Calculated properties

PBE0-D3(BJ)//ωB97X-D3(BJ) run on the gas-phase dissociative electron attachment e⁻ + SOF3 → SOF2⁻ + F (remark: not checked against measurements) finished: thermochemical threshold at 0 K = -0.11 eV
B2GP-PLYP-D3(BJ)//ωB97X-D3(BJ) run on dipolar dissociation (DD) channel e⁻ + SiH(SH) → [SH]⁻ + [SiH]⁺ + e⁻ (gas phase) (remark: not checked against measurements) finished: thermochemical threshold at 0 K = 9.44 eV
r²SCAN-D4//ωB97X-D3(BJ) run on gas-phase dissociative electron attachment e⁻ + Ru(dmbd)(CO) → Ru(dmbd)⁻ + CO, dmbd: 2,3-dimethylbutadiene (remark: not checked against measurements) finished: thermochemical threshold at 0 K = 2.17 eV
ωB97M-V//ωB97X-D3(BJ) run on the gas-phase dissociative ionization e⁻ + PtMe → Pt + CH3⁺ + 2 e⁻ (remark: not checked against measurements; a ground state's spin is unsure) finished: thermochemical threshold at 0 K = 12.68 eV
B2GP-PLYP-D3(BJ)//ωB97X-D3(BJ) run on the gas-phase dissociative electron attachment e⁻ + IrO2F → IrO2 + F⁻ (remark: not checked against measurements) finished: thermochemical threshold at 0 K = 0.78 eV
CCSD(T)//ωB97X-D3(BJ) run on reaction Rh(CO)(NH3)(g) + e⁻ → Rh(CO)⁺(g) + NH3(g) + 2e⁻ (remark: not checked against measurements) finished: thermochemical threshold at 0 K = 9.29 eV
PBE0-D3(BJ)//ωB97X-D3(BJ) run on Sr(O2CH)⁻ + O2CH channel of dissociative attachment to Sr(O2CH)2 in the gas phase (remark: not checked against measurements) finished: thermochemical threshold at 0 K = 4.64 eV
CCSD(T)//ωB97X-D3(BJ) run on the gas-phase ion-pair formation e⁻ + P(vinyl)2 → P(vinyl)⁻ (rearranged) + C2H3⁺ + e⁻ (remark: not checked against measurements) finished: thermochemical threshold at 0 K = 11.02 eV
PBE0-D3(BJ)//ωB97X-D3(BJ) run on the gas-phase ion-pair formation e⁻ + C2F5COF → CF2CFO⁻ + CF3⁺ + e⁻, parent molecule: pentafluoropropionyl fluoride (remark: not checked against measurements) finished: thermochemical threshold at 0 K = 10.46 eV
r²SCAN-D4//ωB97X-D3(BJ) run on gas-phase ion-pair formation e⁻ + SiH2(nBu) → SiH2⁻ + nBu⁺ (rearranged) + e⁻ (remark: not checked against measurements) finished: thermochemical threshold at 0 K = 8.47 eV
r²SCAN-D4//ωB97X-D3(BJ) run on gas-phase ion-pair dissociation e⁻ + SiCl3 → SiCl2⁺ + Cl⁻ + e⁻ (remark: not checked against measurements) finished: thermochemical threshold at 0 K = 8.90 eV
PBE0-D3(BJ)//ωB97X-D3(BJ) run on gas-phase ion-pair dissociation e⁻ + ZrFCl3 → ZrFCl2⁺ + Cl⁻ + e⁻ (remark: not checked against measurements) finished: thermochemical threshold at 0 K = 9.26 eV
B2GP-PLYP-D3(BJ)//ωB97X-D3(BJ) run on the gas-phase dissociative electron attachment e⁻ + MoH2F → MoH2⁻ + F (remark: not checked against measurements) finished: thermochemical threshold at 0 K = 4.27 eV
B2GP-PLYP-D3(BJ)//ωB97X-D3(BJ) run on the gas-phase dissociative electron attachment e⁻ + YCl2(NHMe) → YCl2 + NHMe⁻ (remark: not checked against measurements) finished: thermochemical threshold at 0 K = 3.61 eV
r²SCAN-D4//ωB97X-D3(BJ) run on gas-phase ion-pair dissociation e⁻ + CrO2Br → CrO2⁺ + Br⁻ + e⁻ (remark: not checked against measurements) finished: thermochemical threshold at 0 K = 9.67 eV
CCSD(T)//ωB97X-D3(BJ) run on gas-phase dissociative ionization e⁻ + InH2(SiMe3) → InH(SiMe3)⁺ + H + 2 e⁻ (remark: not checked against measurements) finished: thermochemical threshold at 0 K = 8.68 eV